Within PET-MAD-S 1.6 (machine-learned potential), In5GaAs3PSb2 (P1, no. 1) (-2.4% biaxial strain in the (010) plane) is found to have an energy difference ΔE with respect to the unstrained lattice of 7.673 meV per atom and a mean in-plane stress σ_∥ (positive = tensile) of -1.825 GPa.